compound	symmetry	case	method	remark	ΔE_sub [eV]
NbIrCo4	F-43m, No. 216	Ni_Co, 1 in 16	PBEsol	-	-0.08
Ni3AuO	Pm-3m	Fe substituting for Au, 1 in 7	PBEsol	-	0.59
TaNb6In	Pm-3, No. 200	Ag_In, 1 in 4	HSE06	-	1.51
ZrTi5C6	C2/m, No. 12	N_C (site 1 of 2), 1 in 18	OFR2	doubtful: it includes the strain energy of another functional's geometry	-2.21